Computed values

[PET-OMat-S (machine-learned potential)] V₅Ir (010) surface in Cmmm, 12.5 Å thin film: surface energy γ = 3.0 J/m^2
[SevenNet-0 (machine-learned potential)] ScAuAg (110) surface in P4/mmm, 7.4 Å thin film: surface energy γ = 0.9 J/m^2